the reaction CHCHCCCH* → CHCHC* + CHC* on Ni/Si-terminated NiSi(111) by optB88-vdW//rev-vdW-DF2 (remark: not checked against measurements) → reaction energy E$_{rxn}$, non-interacting separate adsorbates 0.47 eV
clean Mo(110), reaction Hf(NMe2)4 → Hf(NMe2)3* + NMe2* (Hf(NMe2)4 = tetrakis(dimethylamido)hafnium), slab cell with a surface area of 1.12 nm² by optB88-vdW//r2SCAN+rVV10 (remark: not checked against measurements) → adsorbed-product state energy with respect to the isolated reactants -3.39 eV
the reaction CH2CHCH* → CHCHCH* + H* on Si-terminated MnP-type RhSi(011) (axes b < a < c) by rev-vdW-DF2 (remark: not checked against measurements) → reaction energy E$_{rxn}$, non-interacting separate adsorbates 0.23 eV
CH$_{3}$(ads) → CH$_{2}$(ads) + H(ads) on the Rh(111) surface by r2SCAN+rVV10//rev-vdW-DF2 (remark: not checked against measurements; the slab's lower magnetic state isn't used) → reaction energy E$_{rxn}$, non-interacting separate adsorbates -0.23 eV
amorphous Hf2Si2O5N2, reaction Hf-N + NH3 → Hf-NH2 + H-N of one molecule with one Hf-N bond, at one 2.33 Å bond picked as typical, with the attacked Hf bonded to 6 O and 1 N, and the leaving N to 1 Si and 3 Hf at angles of 90°, 101° and 114° to the bond by rev-vdW-DF2 on r2SCAN+rVV10 geometries (remark: the same calculation in r2SCAN+rVV10 missed its lab check on reaction energies; a learned potential made the glass; other bonds change too; the search is unsure in glasses with a metal; includes a lasting rearrangement of the glass) → ΔE$_{r}$ with respect to the isolated gas molecule and the empty glass host (exothermic if < 0) 0.49 eV
reaction Ru(Cp)* + H* → Ru* + CpH* on Al-terminated RuAl(100) by optB88-vdW//rev-vdW-DF2 (remark: this method puts whole depositions too far uphill) → reaction energy E$_{rxn}$, non-interacting separate adsorbates 1.33 eV
hydroxylated m-ZrO$_{2}$(001) (7.5 bridging OH nm⁻²), reaction O-H* + O-Hf(NMe2)3* → (O)2Hf(NMe2)2* + HNMe2 (later ligand exchange; following O-H* + Hf(NMe2)4 → O-Hf(NMe2)3* + HNMe2; the grafted Hf is bonded to two O and one OH of the surface), lateral cell area of 1.07 nm² by ωB97M-V//r2SCAN+rVV10 (remark: not checked against measurements; other bonds change too) → reaction energy to the separated products 0.97 eV, reaction energy with products still adsorbed -0.16 eV, E$_{des}$ of the gaseous product 1.13 eV
iPr-amd* + NH$_{3}$* → HiPr-amd* + NH$_{2}$* on the Cu(111) surface, HiPr-amd: N,N'-diisopropylacetamidine, iPr-amd: N,N'-diisopropylacetamidinate by RPBE//rev-vdW-DF2 (remark: not checked against measurements) → reaction energy E$_{rxn}$, non-interacting separate adsorbates 0.16 eV